Within EAM (force field), ZrTiTa2Mo6 [Amm2] is found to have a cell volume per atom of 16.7 Å^3/atom.
Within PBEsol, Na3LuCl6 [R3] is found to have an electron effective mass of 0.40 m_e.
Within mBEEF, Nb2Mn [I4/mmm] is found to have a cell volume per atom of 15.3 Å^3/atom.
CuSn2GaO4 [C2/m] (under uniaxial strain of +1% in the [001] direction) was studied in HSE06, where its calculated energy gap equals 1.97 eV.
K2NiF4-type Ca2SiO4 ((100) biaxial strain, ε = -1%) was studied in BEEF-vdW, where its calculated lowest direct band-gap energy E_dir equals 5.274 eV.
Ta3W2Cu [P4/mmm] was studied in SOGGA11, where its density of states within about 0.4 eV of the Fermi energy equals 0.875 states/eV per atom.
Within WC, ScMo5 [C2/m] (under biaxial strain of +1.5% in the (001) plane, other dimensions fixed) is found to have a density of states within about 0.2 eV of the Fermi energy of 0.696 states/eV per atom, a strain energy of 11.41 meV/atom and a ⟨σ_∥⟩ (tension positive) of 7.318 GPa.
Within HSE06, K3RbAg2Bi2 [Pm] is found to have a calculated density of 4.615 g/cm^3, an average nearest-neighbor distance of 3.244 Å, a lattice parameter a of 6.794 Å, a length of lattice vector b of 6.493 Å, a c-axis lattice parameter of 7.024 Å and an angle between the a and c axes of the conventional cell of 103.7 °.
In2GaAsSb2 [Imm2] was studied in PBEsol, where its calculated energy gap equals 0.00 eV.
CoBiTe [Pmn21] was studied in LDA, where its cell volume per atom equals 21.5 Å^3/atom.
YPt2Zn [P4/mmm] was studied in PET-OMat-S (machine-learned potential), where its cell volume per atom equals 17.9 Å^3/atom.
Al6P5As [C222] was studied in LAK, where its directionally averaged hole effective mass (harmonic mean) equals 0.372 m_e.
Ag3In2GaTe6 [C2] was studied in LDA, where its formation energy from the elements equals -0.19 eV atom⁻¹.
MoAu [P21/m] was studied in RPA@r²SCAN, where its formation energy from the elements equals 0.20 eV atom⁻¹.
InAgSSe [R-3m] was studied in MACE-MPA-0 (machine-learned potential) (remark: without LO-TO splitting), where its highest optical phonon frequency at Γ equals 245 cm⁻¹.
Within PET-OMat-S (machine-learned potential), Sr2Cu3Sn [R-3m] is found to have a VRH shear modulus G of 20.03 GPa, a Young's modulus E in the Hill approximation of 53.12 GPa, an elastic modulus C11 of 81.87 GPa, an elastic modulus C12 of 31.96 GPa, an elastic modulus C13 of 38.70 GPa and an elastic modulus C33 of 75.99 GPa.
K2TlInO4 [P2/m] was studied in PBEsol (remark: without LO-TO splitting), where its highest optical phonon frequency at Γ equals 454 cm⁻¹.
Within LDA, LiSn2I5 [C2] is found to have a cell volume per atom of 35.0 Å^3/atom.
Within LDA, InGaSb2 [Pmc21] is found to have a cell volume per atom of 30.6 Å^3/atom.
Within LDA, Ru4AlSn3 [Im-3m] (remark: doubtful: it includes the strain energy of another functional's geometry) is found to have an energy of mixing ΔE_mix (reference states: RuAl and RuSn, both in space group Pm-3m) of -0.602 meV/atom.
Within vdW-DF2, La3Au3SbAs2H3 [R3] is found to have a formation energy from the elements of -0.71 eV atom⁻¹.
Ba2SrCa3Mg6 [C2/m] was studied in HISS+SOC, where its cell volume per atom equals 36.3 Å^3/atom.
In2CF2 [P-3m1] was studied in PBE0, where its calculated lowest direct band-gap energy E_dir equals 1.021 eV.
Pb4Cd2Se5Te [P-3m1] was studied in PBEsol, where its bulk modulus K equals 57 GPa.
Within HSE06, MgCd2S2Te [P3m1] ((0001) biaxial strain, ε = +1.5%) (remark: without LO-TO splitting) is found to have a highest optical phonon frequency at Γ of 301 cm⁻¹.
Within r2SCAN, GaAlN2 [Cm] (under uniaxial strain of +1.5% in the [100] direction) is found to have a lattice parameter a of 11.72 Å, a length of lattice vector b of 3.136 Å, a c-axis lattice parameter of 5.448 Å, a calculated density of 4.718 g/cm^3, an average nearest-neighbor distance of 1.906 Å and a shortest bond length from N to its first coordination sphere of 1.892 Å.
Within HISS, Ag3CeBi2 [P-3m1] is found to have a net magnetization of 0.17 μB/atom.
SrScIr4 [F-43m] was studied in PET-OMat-S (machine-learned potential), where its VRH shear modulus G equals 46.48 GPa, its Young's modulus E in the Hill approximation equals 128.1 GPa, its elastic modulus C11 equals 217.9 GPa, its elastic modulus C12 equals 154.4 GPa, its elastic modulus C44 equals 60.03 GPa and its ν_VRH equals 0.378.
Within LDA, InMnVH6 [P312] (remark: doubtful) is found to have a formation energy from the elements of -0.01 eV atom⁻¹.
VMoCu2Al2 [P4mm] was studied in PBEsol+DMFT, where its highest long-lived on-site d-electron moment in the paramagnetic (PM) phase equals 0.204 μ_B, its largest unscreened (instantaneous) d-shell local moment equals 1.836 μ_B and its mass enhancement m*/m equals 1.155.
Within MS-B86bl, ZnGa2SSe3 [P1] is found to have a formation energy from the elements of -0.61 eV atom⁻¹.
IrPt2 [I4/mmm] was studied in optB88-vdW, where its cell volume per atom equals 15.4 Å^3/atom.